manganese sulphate (MnSO4) (C2/c, no. 15) / r2SCAN+U / hole eff. mass (13° from [10−1]): 3.4 mₑ / hole eff. mass (10° from [101]): 6.6 mₑ
K2ReCl4F2 (I4/mmm) / r2SCAN+rVV10 / m_h (∥ ab): 4.6 mₑ / m_h* along c: 2.4 mₑ
Y2FeNpO8 (Cmmm, no. 65) / r2SCAN+U / hole mass along the a-axis: 1.6 mₑ / m_h* along c: 3.9 mₑ / b-axis hole effective mass: 17 mₑ
C2Br2F4 (P21/c) / r2SCAN+rVV10 / hole band mass in a direction inclined at 6° to [001]: 2.9 mₑ / m* of holes at 6° from the normal to (100): 4.8 mₑ / b-axis hole effective mass: 5.9 mₑ
Ba2Pb2YCu3O8 (P2221, no. 17) / r2SCAN / m_h* along c: 0.70 mₑ / hole mass along the a-axis: 1.2 mₑ
Li3Ga(BO3)2 (P-1, no. 2) / r2SCAN / m* of holes at 7° from the normal to (100): 3.8 mₑ / m_h* (7° from b*): 15 mₑ
C10H12O3N2 (P1) / r2SCAN+rVV10 / valence-band hole effective mass at an angle of 6° to a: 4.8 mₑ / m_h* (7° from b*): 15 mₑ / hole band mass in a direction inclined at 13° to [001]: 22 mₑ
C15H12N2O3 (P21, no. 4) / r2SCAN+rVV10 / b-axis hole effective mass: 9.2 mₑ / m*_h (∥ [101]): 18 mₑ
C10H10Cd2N4O10 (P21/c, no. 14) / r2SCAN+rVV10 / b-axis hole effective mass: 21 mₑ / hole eff. mass (7° from [10−1]): 47 mₑ
C22H36CdN6O10S4 (P-1, no. 2) / r2SCAN+rVV10 / hole eff. mass (7° from [101]): 4.3 mₑ / hole eff. mass (16° from [110]): 8.5 mₑ
aluminium antimonide (AlSb) (P42/mnm, no. 136) / r2SCAN+rVV10 / m_h (∥ ab): 0.36 mₑ / m_h* along c: 0.95 mₑ; vs measured: AlSb (F-43m): hole mass = 0.4 m_e, hole mass = 0.4 m_e (mean value)
ordered Sn0.5Ge0.5S (Pm, no. 6) / r2SCAN+rVV10 / valence-band hole effective mass at an angle of 8° to a: 0.23 mₑ / b-axis hole effective mass: 0.44 mₑ / m_h* (8° from c*): 0.63 mₑ
TiSnF6 (C2/m, no. 12) / r2SCAN / hole band mass in a direction inclined at 3° to [001]: 0.84 mₑ / b-axis hole effective mass: 0.90 mₑ / m* of holes at 3° from the normal to (100): 1.1 mₑ
CsUNpO6 (Imma, no. 74) / r2SCAN / m_h* along c: 13 mₑ / b-axis hole effective mass: 16 mₑ / hole mass along the a-axis: 19 mₑ
AuC3NH5Cl (P21/m) / r2SCAN+rVV10 / b-axis hole effective mass: 1.2 mₑ / valence-band hole effective mass at an angle of 4° to a: 5.8 mₑ / m_h* (4° from c*): 44 mₑ
AlRuO4 (P21/c, no. 14) / r2SCAN / b-axis hole effective mass: 2.3 mₑ / m* of holes at 2° from the normal to (100): 3.4 mₑ / hole band mass in a direction inclined at 2° to [001]: 3.8 mₑ
β-glycine (aminoacetic acid) / r2SCAN+rVV10 / hole band mass in a direction inclined at 4° to [001]: 1.7 mₑ / m* of holes at 4° from the normal to (100): 11 mₑ / b-axis hole effective mass: 19 mₑ
C9H10N2O (P-1, no. 2) / r2SCAN+rVV10 / valence-band hole effective mass at an angle of 13° to a: 3.4 mₑ / hole band mass in a direction inclined at 10° to [001]: 8.4 mₑ / m_h* (2° from b*): 45 mₑ
Li2AlBS4 (I-4, no. 82) / r2SCAN / m_h (∥ ab): 1.2 mₑ / m_h* along c: 0.91 mₑ
cobalt(II) orthovanadate (Co3V2O8) (Cmc21, no. 36) / r2SCAN+U / hole mass along the a-axis: 1.8 mₑ / m_h* along c: 3.0 mₑ / b-axis hole effective mass: 12 mₑ
TiVO4 (Pmn21, no. 31) / r2SCAN+U / hole mass along the a-axis: 1.8 mₑ / m_h* along c: 4.2 mₑ / b-axis hole effective mass: 33 mₑ
ZnTaO3F (P-1, no. 2) / r2SCAN / hole eff. mass (16° from [1−11]): 2.4 mₑ / hole eff. mass (18° from [110]): 2.8 mₑ / hole eff. mass (14° from [1−1−1]): 5.0 mₑ
Rb2K2O(NO2)2 (Immm, no. 71) / r2SCAN / hole mass along the a-axis: 0.71 mₑ / b-axis hole effective mass: 16 mₑ
CsAgYCl6 (C2, no. 5) / r2SCAN+rVV10 / b-axis hole effective mass: 3.2 mₑ / hole mass along the a-axis: 29 mₑ